When gaseous triazole⁺ (doublet, cation of: 1,2,4-triazole) is calculated with ωB97X-D3(BJ), the highest Hirshfeld spin population on one N atom that bears no H is 0.34 and the unpaired spin population on the NH group from Hirshfeld analysis is 0.11.